When an N atom (bonded to 3 C and Ni; one of 2 alike) of gaseous bis(1-dimethylamino-2-propoxo)nickel (Ni(dmap)2) (isolated molecular species) is calculated with r2SCAN ΔSCF on r2SCAN+rVV10 geometries (remark: its lab check passed, but lacked some of these elements), the N 1s ionization potential (IP, relative to vacuum, aligned to one experimental line) is 405.45 eV, the ΔBE(N 1s) vs. gas-phase NH3 (reference N bonded to 3 H) is -0.07 eV, the N 1s BE shift, initial-state part (reference: N bonded to 3 H in gas-phase NH3) is 1.96 eV and the electronic relaxation part of the nitrogen 1s XPS shift, referenced to N attached to 3 H in NH3 vapour is -2.03 eV.
When the reaction Be (adatom) + In (top layer) → Be (top layer) + In (adatom) (an adatom's exchange into the top layer) on clean InN(10-10) (1.61 nm² cell) is calculated with HSE06-D3(BJ)//r2SCAN+rVV10 (remark: not checked against measurements; a carrier lies partly on the slab's underside; its electronic state is in doubt), the ΔE‡ is 0.64 eV.